Calculated properties

When Ta(CH3C(CH2)(CH3)N) adspecies on the Al-terminated (110) surface of Al3Ta is calculated with rev-vdW-DF2, the shortest bond from adsorbate Ta to surface Ta is 2.62 Å, the shortest Ta–Al bond length between adsorbate and surface is 2.73 Å, the shortest C–Al bond length between adsorbate and surface is 2.03 Å, the shortest N–Al bond length between adsorbate and surface is 1.97 Å, the intra-adsorbate C–C bond length is 1.54 Å and the r(Ta–N) within the adsorbate is 1.90 Å.
When Ta((CH3)3CN)(N(CH3)2)3 adsorbed on N-terminated ε-TaN(10-11) is calculated with rev-vdW-DF2 (remark: some starts fell apart, so it may be short-lived), the shortest bond from adsorbate Ta to surface Ta is 3.22 Å, the shortest N–Ta bond length between adsorbate and surface is 2.15 Å, the maximum C–C bond distance in the adsorbate is 1.55 Å, the length of the longest Ta-N bond within the adsorbed species is 2.36 Å and the length of the longest C-N bond within the adsorbed species is 1.49 Å.